DFT results

With r²SCAN+U (on a learned potential's structures, which DFT didn't relax again where its forces were small, with any size correction from that potential's own relaxations), we obtain for NiPdF6 [R-3] (remark: here with no correction for the supercell's size) a migration barrier Em for 3D F diffusion by the vacancy mechanism of 1.45 eV.